DFT results

* Ru4Ca3Sr3O14 [P1]: r2SCAN (remark: the magnetic order is undecided) largest site-resolved magnetic moment 1.20 μB, saturation magnetization 0.31 T, magnitude of the spin polarization at the Fermi level 100 %, ferromagnetic stabilization energy relative to the lowest competing magnetic order 0.0 meV per magnetic atom
* Ru3Np2Ge [R-3m]: r2SCAN volume 17.5 Å³ per atom
* Ga7CuAs6Te2(001) [P-4m2]: r2SCAN (remark: may be polar) specific surface energy 1.07 J/m²
* α-NbO5P: DD-r²SCANH with spin-orbit coupling lowest direct band-to-band transition energy minus band gap in DD-r2SCANH 0.24 eV
* Sn3Se4(0001) [R-3m]: RPBE adsorption energy of CO calculated with the RPBE functional -0.01 eV, adsorption energy of COOH calculated with the RPBE functional 0.49 eV, DFT-RPBE adsorption energy of CO relative to that of COOH -0.50 eV
* FeSi17N24 [Pm]: r2SCAN largest site-resolved magnetic moment 2.91 μB, saturation magnetization 0.00 T, ferromagnetic stabilization energy relative to the lowest competing magnetic order -4 meV per magnetic atom
* Zn2PtTi [Fm-3m]: r2SCAN largest site-resolved magnetic moment 0.57 μB, saturation magnetization 0.00 T, magnitude of the spin polarization at the Fermi level 0.00 %, ferromagnetic stabilization energy relative to the lowest competing magnetic order -10 meV per magnetic atom
* chalcopyrite AlCuS2: the study of doping limits (r²SCAN, against HSE06's band edges) p-type pinning level E_pin − E_VBM -0.28 eV, CBM energy minus n-type Fermi-level pinning energy 1.47 eV
* Sc7Mg48YLi8O64 [I4/mmm]: r2SCAN magnetic moment per atom 0.00 μ_B/atom
* InBi2O4F [I-4m2]: r2SCAN theoretical density 8.03 g/cm^3, decomposition energy ΔEd (compound minus competing phases) 78 meV/atom, cohesive energy Ec 4.03 eV per atom
* In2GeS [I-42d]: r2SCAN computed E_gap 0.33 eV
* Zr3Pt3Sb4 [I-43d], Sn on Sb's site: r²SCAN, against HSE06's band edges donor level below the CBM 0.79 eV, deepest defect energy level (above the VBM or below the CBM, whichever is closer) 0.30 eV, acceptor level position above Ev 0.30 eV, classical barrier for nonradiative carrier capture 1.43 eV, peak position of the acceptor luminescence band 0.81 eV
* K2GeTe3 [C2/m]: r2SCAN volume 40.0 Å³ per atom
* V11NiO18 [P1]: r2SCAN volume 9.9 Å³ per atom
* AlHf4C2N [P63mc]: r2SCAN volume 14.2 Å³ per atom
* Hf4CuN3 [R-3m]: r2SCAN formation energy -1.42 eV per atom
* Sr3CaS4 [Cmmm], (201) surface: r2SCAN specific surface energy 0.46 J/m²
* Fe8Al3 [R-3m]: r2SCAN ⟨γ⟩_Wulff 2.095 J/m², equilibrium crystal shape (ECS) flatness 1.07, degree of elongation of the equilibrium particle shape 1, ΔEf (5 nm particle) 0.060 eV per atom
* double perovskite Ba2YSbO6 [Fm-3m]: HSE06 computed smallest direct band-gap energy Eg,dir 5.83 eV, theoretical density 6.48 g/cm^3, decomposition energy ΔEd (compound minus competing phases) -95 meV/atom
* MoHf5N6 [C2/m], dilute limit of Fe doping: r2SCAN dissolution energy of iron -0.23 eV, enthalpy of solution of Fe at saturation -0.23 eV, ΔV per Fe atom -2.2 Å3
* HfV2O7 [Pa-3]: r²SCAN+U bulk modulus B0 78 GPa
* IrSc3O6 [R-3], interstitial Na: r²SCAN, against HSE06's band edges donor level below the CBM 2.07 eV, acceptor level position above Ev 1.80 eV, deepest defect energy level (above the VBM or below the CBM, whichever is closer) 1.81 eV
* ordered InSb0.75As0.25 [P-43m]: r²SCAN+rVV10 bulk modulus B0 49 GPa
* Sc5GeSe5 [C2/m]: r2SCAN magnetic moment per atom 0.00 μ_B/atom